First-principles data

r2SCAN+SOC gives the (110) surface plane of ErAg₂In in Fm-3m (film thickness 4.9 Å) (remark: doubtful: it includes the strain energy of another functional's geometry) a surface energy σ of 0.97 J/m^2.
r2SCAN+rVV10 predicts that silicon substituting for aluminum in RuCu₃Al₈ in Pm-3m (substitution level 1/32) has an electronic density of states near the Fermi level (within about 0.4 eV) of 0.367 states/eV per atom.
HSE12 gives a sheet of Pb₂CdI₆ in P-31m (number of layers: 1) a theoretical minimum direct band gap of 3.799 eV.
PBEsol+D3(BJ) predicts that K2SBr5Cl in I4mm has a volume of 26.8 Å^3/atom.
MEAM (force field) predicts that the (001) surface plane of Mn₃Co₂ in C2/c (film thickness 8.7 Å) has a surface energy σ of 1.73 J/m^2.
r2SCAN+SOC gives Au₅Ag₂ in C2/c an electronic density of states near the Fermi level (within about 0.4 eV) of 0.272 states/eV per atom.
PET-OMAD-S (machine-learned potential) predicts that TaNb2Ge6 in C222 has a GH of 103.8 GPa, an E_Hill of 253.0 GPa, a Poisson's ratio (Hill) of 0.218, a speed of sound (longitudinal, polycrystalline) of 5.553 km/s, a speed of sound (shear waves, polycrystal) of 3.334 km/s and a Debye characteristic temperature from elastic data of 437.1 K.
DFT-r2SCAN gives CoAg₂Cu₃ in P-3m1 a speed of sound (shear waves, polycrystal) of 2.143 km/s and a Debye characteristic temperature from elastic data of 301.5 K.
DFT-PBEsol gives the (101) surface plane of Rb₂TeAt₆ in I4/m (film thickness 6.7 Å) an electron affinity χ of 4.21 eV.
DFT-PBEsol predicts that Nb₂Ni in I4/mcm has an electronic density of states near the Fermi level (within about 0.4 eV) of 1.057 states/eV per atom.
DFT-r2SCAN gives Mg₂HfPb in P4/mmm an a of 4.395 Å, a unit cell dimension c of 4.497 Å, a volumetric mass density of 8.303 g/cm^3, a mean distance to the closest neighbouring atom of 3.107 Å and a mean Hf–neighbor distance (12 nearest neighbors) of 3.132 Å.
DFT-PBEsol predicts that a neutral molybdenum-on-yttrium antisite defect (site 1 of 2) in Y₃MoC₃ in Cmcm (28-atom simulation cell) has an electronic density of states near the Fermi level (within about 0.4 eV) of 0.395 states/eV per atom.
MACE-MPA-0 (machine-learned potential) gives FeNiRh4S8 in F-43m a GH of 43.17 GPa, an E_Hill of 112.6 GPa, a frequency of the highest optical mode at Γ in the computed cell of 329.1 cm-1, a mixing energy relative to FeRh₂S₄ and NiRh₂S₄ in the Fd-3m structure of 1.029 meV/atom, a Poisson's ratio (Hill) of 0.304 and a speed of sound (longitudinal, polycrystalline) of 5.196 km/s.
DFT-r2SCAN gives aluminum substituting for gallium in FeCo₂Ga in Fm-3m (substitution level 1/8) a ΔE_sub of -0.56 eV.
AM05 predicts that MgHg₂Zn₂Te₅ in R3m has a mh* (harmonic average over directions) of 0.113 m_e.
DFT-r2SCAN predicts that the (010) surface of TiNi2CuAl2 in Amm2 (8.5 Å film) has a WF of 4.53 eV.
HISS predicts that a sheet of Li₂HfCl₆ in R-3 (3 layers thick) has an electron affinity χ of 3.29 eV.
DFT-r2SCAN predicts that Ta₃VCr₂Co₂ in I4mm has a theoretical Eg of 0.00 eV.
r2SCAN+rVV10 predicts that Ir₄AlIn₂Sn₃ in P2/m has an electronic density of states near the Fermi level (within about 0.4 eV) of 0.314 states/eV per atom and a mixing energy relative to Ir₄In₃Sn₃ and Ir₄Al₃Sn₃ in the P2/m structure of -19.34 meV/atom.
r2SCAN+SOC predicts that ordered TaW₀.₈Mo₀.₂ in P4/mmm has an electronic density of states near the Fermi level (within about 0.2 eV) of 0.700 states/eV per atom.
DFT-PBEsol gives Zn₃CdHg₆S₄Te₆ in Pm a volume of 28.7 Å^3/atom.
DFT-r2SCAN gives La8Au6LiCu in Fmm2 a volumetric mass density of 8.919 g/cm^3, a mean distance to the closest neighbouring atom of 3.080 Å, an a of 7.953 Å, a unit-cell parameter b of 9.626 Å, a unit cell dimension c of 22.99 Å and a mean Cu–neighbor distance (9 nearest neighbors) of 3.147 Å.
rev-vdW-DF2 predicts that the (111) surface plane of Rb₂PdF₆ in Fm-3m (film thickness 19.8 Å) (remark: doubtful: it includes the strain energy of another functional's geometry) has a surface energy σ of 0.19 J/m^2.
optB88-vdW predicts that CuAg3 in P63/mmc has a heat of formation of 0.08 eV per atom.